Simulation summary

Q: What does HSE give for the (010) surface plane of Y2PdAuAl4 (Amm2) (6.5 Å slab)?
A: The computed bandgap is 0.00 eV.

Q: What does DFT-LDA give for S substituting for Te (4-fold site) in V4AgTe8 (I-4m2) (1 in 16) (remark: doubtful: it includes the strain energy of another functional's geometry)?
A: The energy of substitution is -0.67 eV.

Q: What does r²SCAN give for a neutral V_O center in HCuOF (P21/c) (relative to the pure elements, supercell of 32 atoms)?
A: The energy of formation is 3.69 eV.

Task: estimate the r²SCAN result for a Cu_Mg center (site 2 of 2) in ordered Mg0.5Hg0.5S (Cm) (site fraction 1/8).
Answer: total spin magnetic moment of the cell 1 μ_B and maximum site-projected spin moment 0.414 μ_B

Task: estimate the r²SCAN result for an In_Bi center in Sr3Pd4Bi2Sb2 (P-3m1) (site fraction 1/8).
Answer: DOS near EF (about ±0.4 eV) 0.328 states/eV per atom

In the lab, undoped Cu2ZnGeS4 (orthorhombic, Pmn21) shows a band gap of 2.04 eV.
Task: estimate the HISS result for a Fe_Cu center in wurtzite-stannite Cu2ZnGeS4 (site fraction 1/8).
Answer: computed widest band gap in the vicinity of the Fermi level 1.664 eV, computed E_LUMO − E_HOMO 1.664 eV, total spin magnetic moment of the cell 3 μ_B and maximum site-projected spin moment 2.720 μ_B

Task: estimate the GGA-PBEsol result for Zn substituting for Ag in CaAg2S2 (P-3m1) (1 in 18).
Answer: energy of substitution 0.27 eV

Q: What does MACE-MPA-0 (machine-learned potential) give for CoNi4 (C2/m)?
A: The incompressibility is 216 GPa.

Task: estimate the r2SCAN+D3(BJ)-ATM result for the (001) surface of NaReF6 (Fm-3m) (8.4 Å film).
Answer: degree of spin polarisation around EF 100 % and maximum site-projected spin moment 1.093 μ_B

Q: What does PET-OMAD-S (machine-learned potential) give for CaCuPtGe2 (I-4m2)?
A: The formation energy per atom is -0.59 eV/atom.

Q: What does PBEsol+DMFT give for the (110) surface of Ir2CoGe4 (C2/m) (9.8 Å film)?
A: The largest long-lived d-shell local moment in the paramagnetic state is 0.175 μ_B, the max. d-shell μ_inst is 1.373 μ_B and the quasiparticle mass renormalization is 1.112.

Q: What does rev-vdW-DF2 give for PdCuZnAl (F-43m)?
A: The DOS near EF (about ±0.2 eV) is 0.276 states/eV per atom and the mean magnitude of the group velocity on the Fermi surface is 11.63 10⁵ m/s.

Q: What does HISS give for the (11-20) surface plane of CsNaPH (P3m1) (15.2 Å slab)?
A: The computed Eg (direct) is 1.866 eV.

Task: estimate the GGA-PBEsol result for the (100) surface plane of RuSn2 (I4/mcm) (9.5 Å slab).
Answer: γ_surf 1.31 J m-2

Measurements on undoped SiC (6H, P63mc) find a band gap of 2.9 eV.
Task: estimate the HSE result for a Ni_Si center (site 3 of 3) in moissanite-6H (SiC) (site fraction 1/24) (remark: doubtful: a hybrid seldom loses a moment, so this one has probably kept a false state from its start).
Answer: computed widest band gap in the vicinity of the Fermi level 0.820 eV, total spin magnetic moment of the cell 0.000 μ_B and maximum site-projected spin moment 0.002 μ_B

Task: estimate the r²SCAN result for the (111) surface of RhIn2 (Fm-3m) (10.9 Å film).
Answer: γ_surf 0.92 J m-2

Task: estimate the rev-vdW-DF2 result for CdSn5O6 (Pm).
Answer: atomic volume 17.8 Å³ per atom

Task: estimate the r²SCAN result for Sc3ZrSb2 (P-4m2).
Answer: DOS near EF (about ±0.4 eV) 0.785 states/eV per atom

Task: estimate the DFT-LDA result for the (11-20) surface plane of CaPtAs (P-6m2) (10.5 Å slab).
Answer: DOS near EF (about ±0.2 eV) 0.400 states/eV per atom

Task: estimate the GGA-PBEsol result for the (100) surface plane of HgP2 (Pna21) (9.8 Å slab).
Answer: γ_surf 0.40 J m-2

Task: estimate the MVS result for a 2D slab of CoTeBr (Pmmn) (1-layer).
Answer: magnetic moment per atom 0.06 μB/atom

In experiments on undoped SiO2 (phase not stated), the band gap is 9.0 eV (indirect).
Task: estimate the vdW-DF-cx result for a S_O center (site 5 of 5) in SiO2 (Cmc21) (3.12% S substitution).
Answer: computed widest band gap in the vicinity of the Fermi level 5.702 eV and computed E_LUMO − E_HOMO 5.702 eV

Task: estimate the PET-OMat-S (machine-learned potential) result for the (010) surface of WMo2Ge6 (Immm) (4.1 Å film).
Answer: γ_surf 1.28 J m-2

Task: estimate the HISS result for the (010) surface plane of Ba3Pd2Cu2 (C2/m) (6.6 Å slab) (remark: doubtful: it includes the strain energy of another functional's geometry).
Answer: γ_surf 0.69 J m-2

Q: What does r²SCAN give for a neutral v_C center (next to 1 Mo, 3 Ta and 2 V) in Ta4VMoC4 (P-1) (simulation box of 30 atoms)?
A: The DOS near EF (about ±0.4 eV) is 0.423 states/eV per atom.

Q: What does r2SCAN+D4 give for the (11-20) surface plane of AcGaF6 (R-3m) (10.7 Å slab)?
A: The EA is 2.34 eV.

Q: What does optPBE-vdW give for Mg3Zn18S9P2Te10 (Cm) (close pair) (remark: doubtful: it includes the strain energy of another functional's geometry)?
A: The pair interaction energy E_int (negative values indicate attraction) is 0.126 eV.

Task: estimate the GGA-PBEsol result for InGaAl4Sb2As4 (Cm).
Answer: direction-averaged hole mass mh (harmonic mean) 0.113 m₀ and excess enthalpy over a mechanical mixture of Cm InGaAl4Sb6 and Cm InGaAl4As6 24.17 meV/atom

Q: What does PBEsol+D3(BJ) give for InGeS3 (P-31m)?
A: The atomic volume is 20.9 Å³ per atom.

Task: estimate the GGA-PBEsol result for the (110) surface plane of NiO2F (C2221) (11.9 Å slab).
Answer: computed bandgap 0.00 eV

Q: What does HSE give for a Pt_Ru center in RuNi3Al4 (Cmmm) (site fraction 1/4)?
A: The energy of substitution is -0.32 eV.

Task: estimate the EV93 result for the (110) surface plane of Ti2MoPd (Fm-3m) (11.0 Å slab).
Answer: workfunction 3.88 eV